Compound & Symmetry & Functional & net spin moment [Bohr magnetons per atom] \\
\hline
WBa$_{3}$O$_{6}$ & P2$_{1}$/c & r²SCAN & 0.00 \\